{"formula": "In vacancy near the interface of Al2O3 on cation-terminated In0.5Ga0.5As(001)", "case": "6.4 Å into the In0.5Ga0.5As from interface 2, the lower cation-terminated (001) face of In0.5Ga0.5As against Al2O3, at a site bonded to 4 As", "xc": "DFT-r2SCAN", "remark": "one site in one model; shallow levels aren't counted; the defect moves or rebonds away from this site", "q (E_VBM ≤ E_F ≤ E_CBM, In0.5Ga0.5As) [e]": 1}
{"formula": "an In vacancy near the interface of pseudomorphic In0.5Ga0.5As on InP(001)", "case": "2.2 Å into the In0.5Ga0.5As from interface 1, at a site bonded to 4 As", "xc": "DFT-HSE06", "remark": "one site in one model; shallow levels aren't counted; the defect moves or rebonds away from this site", "q (E_VBM ≤ E_F ≤ E_CBM, In0.5Ga0.5As) [e]": 1}